| compound | space group | system | functional | remark | result |
|---|---|---|---|---|---|
| MnFe₂ | C2/m, No. 12 | uniaxial [100] strain of -0.75% | PBEsol | doubtful | mean density of states in a window of roughly ±0.4 eV centred on EF 1.173 states/eV per atom; largest single-site spin moment (m_max) 1.372 μB; strain energy Es 0.746 meV per atom; axial stress under uniaxial loading (tensile positive) -2.883 GPa |
| AlB₂As₃ | P-3m1, No. 164 | at 3 GPa | r2SCAN+rVV10 | - | mean density of states in a window of roughly ±0.4 eV centred on EF 0.308 states/eV per atom |
| NaNb₄O₅F | P4/mmm, No. 123 | (001)-plane biaxial strain: -1% | r2SCAN | - | mean density of states in a window of roughly ±0.4 eV centred on EF 0.203 states/eV per atom; strain energy Es 4.556 meV per atom; average in-plane normal stress (+ tensile, − compressive) -5.363 GPa |
| InB2N3 | R32 | - | r2SCAN | - | mean density of states in a window of roughly ±0.4 eV centred on EF 0.257 states/eV per atom |
| Pb₃HfNb₂O₉ | Cmmm, No. 65 | - | PBE | - | mean density of states in a window of roughly ±0.4 eV centred on EF 0.322 states/eV per atom |
| Sn₄S₂Se₃Te₃ | P3m1, No. 156 | at the lattice parameters of Pt₄S₂Se₃Te₃ | r2SCAN+rVV10 | - | mean density of states in a window of roughly ±0.4 eV centred on EF 0.269 states/eV per atom |
| W₂Mo₂Se₃Te₅ | Pm, No. 6 | (001)-plane biaxial strain: -1.5% | r2SCAN+D3(BJ) | - | mean density of states in a window of roughly ±0.4 eV centred on EF 0.238 states/eV per atom; strain energy Es 5.990 meV per atom; average in-plane normal stress (+ tensile, − compressive) -2.792 GPa |
| simple cubic Sn | - | - | PBE | - | mean density of states in a window of roughly ±0.4 eV centred on EF 0.586 states/eV per atom |
| Sn3Si3C4Ge2 | P3m1 | - | r2SCAN+rVV10 | doubtful: the average over energy may be far from the value at the Fermi level itself, and can even change the other way | mean density of states in a window of roughly ±0.4 eV centred on EF 0.133 states/eV per atom |
| TaNb₃Se₈ | P2/m, No. 10 | - | r2SCAN | - | mean density of states in a window of roughly ±0.4 eV centred on EF 0.608 states/eV per atom |
| MnFe₂Pd₃Ni₆ | Pmm2, No. 25 | - | PBEsol | - | mean density of states in a window of roughly ±0.4 eV centred on EF 0.803 states/eV per atom; spin polarization ratio near the Fermi energy -40.46 %; largest single-site spin moment (m_max) 3.414 μB |
| WSe₃ | P6/mmm, No. 191 | - | PBE | - | mean density of states in a window of roughly ±0.4 eV centred on EF 0.702 states/eV per atom |